Calculated properties

formula  space group  case  functional  remark  transition level above valence band (+2/+1) [eV]  transition level below conduction band (+2/+1) [eV]  transition level above valence band (+1/0) [eV]  transition level below conduction band (+1/0) [eV]
PtS  P4₂/m, No. 84  interstitial Pt (Ptᵢ)  DFT-HSE06  further charges may be stable  0.20  1.05  0.97  0.28